pair of neutral Ne and Pd atoms in vacuum, lowest electronic state found, relative to the separate atoms; scalar-relativistic LDA (remark: not checked against measurements); energy relative to the separated atoms at R = 1.1 Å 43.76 eV; energy relative to the separated atoms at R = 1.2 Å 27.02 eV; energy relative to the separated atoms at R = 1.3 Å 16.52 eV; energy relative to the separated atoms at R = 1.4 Å 9.993 eV; energy relative to the separated atoms at R = 1.5 Å 5.978 eV; energy relative to the separated atoms at R = 1.6 Å 3.528 eV
pair of neutral Li and Mn atoms in vacuum, lowest electronic state found, relative to the separate atoms; scalar-relativistic PBE0 (remark: not checked against measurements); energy relative to the separated atoms at R = 0.3 Å 703.8 eV; energy relative to the separated atoms at R = 0.35 Å 477.7 eV; energy relative to the separated atoms at R = 0.4 Å 336.1 eV; energy relative to the separated atoms at R = 0.45 Å 244.4 eV; energy relative to the separated atoms at R = 0.5 Å 182.8 eV; energy relative to the separated atoms at R = 0.6 Å 108.1 eV
pair of neutral Ne and Ir atoms in vacuum, lowest electronic state found, relative to the separate atoms; scalar-relativistic ωB97M-V (remark: not checked against measurements; lacks spin-orbit coupling, which matters here); energy relative to the separated atoms at R = 1.5 Å 8.231 eV; energy relative to the separated atoms at R = 1.6 Å 5.222 eV; energy relative to the separated atoms at R = 1.8 Å 2.407 eV; energy relative to the separated atoms at R = 2 Å 1.286 eV; energy relative to the separated atoms at R = 2.2 Å 0.655 eV; energy relative to the separated atoms at R = 2.4 Å 0.379 eV
pair of neutral Cl and V atoms in vacuum, lowest electronic state found, relative to the separate atoms; scalar-relativistic r2SCAN (remark: not checked against measurements; r2SCAN's free V atom has a configuration that isn't the lowest in CCSD(T)); energy relative to the separated atoms at R = 0.8 Å 182.6 eV; energy relative to the separated atoms at R = 0.9 Å 110.6 eV; energy relative to the separated atoms at R = 1 Å 69.49 eV; energy relative to the separated atoms at R = 1.1 Å 45.68 eV; energy relative to the separated atoms at R = 1.2 Å 29.28 eV; energy relative to the separated atoms at R = 1.3 Å 18.06 eV